Simulation summary

* product complex of the gas-phase ligand exchange Sb(N(CH3)2)3 + Al(CH3)3 → Sb(N(CH3)2)2(CH3) + Al(N(CH3)2)(CH3)2, singlet spin state: ωB97X-D3(BJ) separation of the aluminum and nitrogen atoms between which the reaction forms a bond 1.87 Å, Mayer bond order of the Al–N bond formed in the reaction 0.75